Calculated properties

| crystal | system | theory | remark | defect charge transition energy (0/-1) above the valence band edge of orthorhombic Hf₀.₅Zr₀.₅O₂ [eV] |
|---|---|---|---|---|
| interstitial O near the interface of orthorhombic Hf0.5Zr0.5O2(100) on amorphous SiO2 | 1.2 Å into the amorphous SiO2 from interface 1, bonded to 1 O + 1 Si at charge +2, bonded to 1 Hf + 1 Si at charge -2 | TASK | one site in one model; a metastable level in HSE06; the same calculation in HSE06 missed its lab check | 1.83 |